First-principles data

r2SCAN+rVV10 predicts that InHfSe2 (space group R3m) has a states at Fermi level with spin-orbit coupling of 0.44 per eV per atom.
HSE06+SOC gives Ca3Bi2Te6 (space group R-3m) an electron mass in the lightest direction of 0.13 m_e, an electron mass in the heaviest direction of 2.1 m_e, an electron density of states mass of 0.21 m_e, an effective density of conduction states at 300 K of 2.3e+18 per cm³, a hole mass of 0.32 m_e and a hole mass in the lightest direction of 0.21 m_e.
r2SCAN meta-GGA gives FrMn5Se8 (space group C2/m) a states at the Fermi level per eV per atom of its element (Mn 3d) of 0.34 and a states at the Fermi level per eV per atom of its element (Se 4p) of 0.61.
r2SCAN+SOC predicts that Mn₂NbO₇P (space group Cm) has a magnetic anisotropy constant of 0.19 MJ/m³ and a magnetic anisotropy energy of 0.085 meV per magnetic atom.
r2SCAN meta-GGA gives BrLiO₂Po (space group P2₁/m) an electrons per atom (filled shells, Po 6p) of 1.8, a band centre from the valence band top (filled shells, Po 6p) of -3.93 eV, an electrons per atom (filled shells, O 2p) of 5.0, a band centre from the valence band top (filled shells, O 2p) of -2.21 eV, an electrons per atom (filled shells, Br 4p) of 5.6 and a band centre from the valence band top (filled shells, Br 4p) of -0.97 eV.
r2SCAN meta-GGA predicts that In₅Ti₄V₂ (space group P2/m) has an electrons per atom (filled shells, Ti 3d) of 2.9, a band centre from the Fermi level (filled shells, Ti 3d) of -1.38 eV, an electrons per atom (filled shells, V 3d) of 4.1, a band centre from the Fermi level (filled shells, V 3d) of -1.59 eV, an electrons per atom (filled shells, In 5s) of 1.1 and a band centre from the Fermi level (filled shells, In 5s) of -5.96 eV.
r2SCAN meta-GGA predicts that Cu₂MgRh (space group P4/mmm) has a resistivity times mean free path along worst axis of 9.45 ×10⁻¹⁶ Ω m².
r2SCAN meta-GGA predicts that Al₂AuIr₂MnTi₂ (space group P4̄m2) has a mean Bader charge (Ti) of 1.49 e, a mean Bader charge (Mn) of -0.51 e, a mean Bader charge (Ir) of -2.51 e, a mean Bader charge (Au) of -1.34 e and a mean Bader charge (Al) of 1.94 e.